First-principles data

Q: What does r²SCAN give for an O atom (bonded to 3 In and 1 Ga; 2.76 Å from the defect) at interstitial H (charge +1; as a hydroxyl; nearest metals Ga at 2.4 Å, Ga at 2.4 Å, In at 2.9 Å, In at 3.1 Å and Ga at 3.1 Å) in amorphous oxide with a metal composition of In:Ga:Zn = 2:2:1 (remark: such values missed their lab check; a learned potential made the glass)?
A: The C_Q(¹⁷O) is 2.77 MHz and the quadrupolar asymmetry parameter η<sub>Q</sub> is 0.61.

Task: estimate the LAK on r2SCAN geometries result for an O atom (of a hydroxyl; neighbours Ga at 1.96 Å (which has 5 O), Ga at 1.99 Å (5 O); H at 0.982 Å; 0.98 Å from the defect) at interstitial H (charge -1; as a hydroxyl; nearest metals Ga at 2.6 Å, Zn at 2.6 Å, Ga at 2.7 Å, Zn at 2.7 Å and In at 3.0 Å) in a-InGaZnO<sub>4</sub> (cooling rate 270 K/ps) (remark: such values missed their lab check; a learned potential made the glass; it may ionize in a larger cell; metals trap two of the electrons, and in HSE06 such forms are almost never as stable as charge +1; includes a lasting rearrangement of the glass; the sign means little, as η is near 1).
Answer: C_Q(¹⁷O) -4.98 MHz and quadrupolar asymmetry parameter η<sub>Q</sub> 0.91

Q: What does HSE06 on r2SCAN geometries give for an O atom (bonded to 2 In and 2 Zn at 2.00 to 2.29 Å) in amorphous In-Zn oxide (In:Zn = 1:1) (defect-free, quenched sample 4) (remark: such values missed their lab check; a learned potential made the glass)?
A: The C_Q(¹⁷O) is -2.69 MHz.

Q: What does r²SCAN give for an O atom (bonded to 3 In and 1 Zn; to 3 In without the defect; 3.58 Å from the defect) at an O vacancy (charge 0; the missing O was bonded to 3 In and 1 Ga; nearest metals In at 1.5 Å, In at 1.9 Å, Ga at 2.4 Å, In at 2.8 Å and Zn at 3.2 Å) in amorphous In-Ga-Zn oxide (In:Ga:Zn = 2:1:1) (remark: such values missed their lab check; a learned potential made the glass; includes a lasting rearrangement of the glass)?
A: The C_Q(¹⁷O) is 2.95 MHz and the quadrupolar asymmetry parameter η<sub>Q</sub> is 0.79.